First-principles data

formula & symmetry & system & theory & remark & result \\
\hline
CaNi$_{2}$Zn$_{3}$ & P6/mmm, hexagonal & - & N12 & doubtful & density of states within about 0.4 eV of the Fermi level 0.461 states/eV per atom \\
Ti2MoGa2 & P4/mbm & Ge substituting for Ga, 1 in 12 & r²SCAN+rVV10 & - & density of states within about 0.4 eV of the Fermi level 0.586 states/eV per atom \\
FeLaP$_{2}$Ru & I-4m2, tetragonal & - & r²SCAN+SOC & - & density of states within about 0.4 eV of the Fermi level 0.563 states/eV per atom \\
O$_{6}$Ta$_{2}$Ti & P4$_{2}$/mnm, tetragonal & - & hybrid DFT (HSE06) & - & density of states within about 0.4 eV of the Fermi level 0.206 states/eV per atom; spin polarisation near the Fermi level 59.24 %; largest spin moment on one atom 0.945 μB \\